First-principles data

Pb2(CN2)S [R-3m]; r2SCAN; electronic part of the relative permittivity (ε_el) 8.15